crystal; symmetry; system; functional; result; expt.
Cs2ZrSnTe4; C2/c; -; r²SCAN+rVV10; "density 4.98 g/cm³; energy above competing phases 41 meV/atom; cohesive energy 3.61 eV/atom"; -
rhodium trifluoride (RhF3); R-3c; -; r2SCAN; "density 5.65 g/cm³; energy above competing phases -272 meV/atom"; -
NaCaZn2Ge2; P-3m1; -; r2SCAN; "density 4.59 g/cm³; cohesive energy 2.66 eV/atom; states at Fermi level 0.443 per eV per atom"; -
LuCuTe2; P3m1; -; r²SCAN+rVV10; "density 7.63 g/cm³; energy above competing phases 37 meV/atom; cohesive energy 4.39 eV/atom"; -
CaIrSn2; Cmcm; -; r2SCAN; "density 8.77 g/cm³; energy above competing phases -48 meV/atom; cohesive energy 4.56 eV/atom; states at Fermi level 0.34 per eV per atom"; -
CrSiAs; C2/m; -; r2SCAN; "density 6.05 g/cm³; energy above competing phases 267 meV/atom; cohesive energy 3.70 eV/atom; states at Fermi level 0.39 per eV per atom"; -
Ca2Rh3P; R-3m; -; r2SCAN; "density 6.96 g/cm³; cohesive energy 4.77 eV/atom; states at Fermi level 0.48 per eV per atom"; -
LiZrTe2; P-3m1; -; r2SCAN; "density 5.83 g/cm³; cohesive energy 4.07 eV/atom; states at Fermi level 0.50 per eV per atom"; -
LaAgO2; R-3m; -; r2SCAN; "density 5.95 g/cm³; energy above competing phases 23 meV/atom; cohesive energy 5.49 eV/atom"; -
Zn3(SO4)2S; C2; -; r2SCAN; "density 3.43 g/cm³; cohesive energy 4.00 eV/atom"; -
Sr5HgGe2; I4/mcm; no spin; r2SCAN; "density 4.69 g/cm³; cohesive energy 2.73 eV/atom; states at Fermi level 0.722 per eV per atom"; -
Zn2In(BO3)Br2; R32; -; r2SCAN; "density 3.76 g/cm³; cohesive energy 4.15 eV/atom"; -
Cd4AsSe2Cl; Pm; -; r²SCAN+rVV10; "density 5.21 g/cm³; energy above competing phases 57 meV/atom; cohesive energy 2.51 eV/atom"; -
Rb3NaF4; R-3m; -; r2SCAN; "density 3.78 g/cm³; energy above competing phases 53 meV/atom; cohesive energy 3.69 eV/atom"; -
scandium monosulfide (ScS); P63/mmc; -; PBEsol; "density 3.71 g/cm³; states at Fermi level 0.43 per eV per atom"; ScS (NaCl type, Fm-3m): density 3.66 g/cm³ (298 K)
PbBeSiO4; Cm; -; r2SCAN; "density 5.75 g/cm³; energy above competing phases 15 meV/atom"; -
GaAlV2O8; Cm; -; PBE; "density 3.95 g/cm³; energy above competing phases 38 meV/atom; cohesive energy 5.82 eV/atom"; -
KTbGeS4; P21; -; r2SCAN; "density 3.69 g/cm³; energy above competing phases -25 meV/atom"; -
ThMoB2; Pnma; -; PBE; "density 10.18 g/cm³; energy above competing phases 98 meV/atom; cohesive energy 6.64 eV/atom; states at Fermi level 0.45 per eV per atom"; -
SrPbTi2O6; Pmc21; -; r2SCAN; "density 6.59 g/cm³; energy above competing phases 8 meV/atom; cohesive energy 6.09 eV/atom"; -
TiO(SeO4); C2/c; -; r²SCAN+rVV10; "density 3.82 g/cm³; energy above competing phases 21 meV/atom; cohesive energy 4.91 eV/atom"; -
Na2LiP; P63/mmc; -; r2SCAN; "density 1.74 g/cm³; energy above competing phases -2 meV/atom; cohesive energy 2.36 eV/atom"; -
strontium magnesium fluoride (SrMgF4); Cmc21; -; r2SCAN; "density 3.92 g/cm³; energy above competing phases 18 meV/atom; cohesive energy 5.19 eV/atom"; SrMgF4 (Cmcm): density 3.9 g/cm³ (X-ray density, X-ray powder diffraction)
3R-zirconium dichloride; -; -; vdW-DF3-opt2; "density 4.25 g/cm³; energy above competing phases -120 meV/atom"; -